Calculated properties

rhombohedral BaB2SiO6 (R-3, no. 148) | PET-MAD-S 1.6 (machine-learned potential) | bulk modulus 127 GPa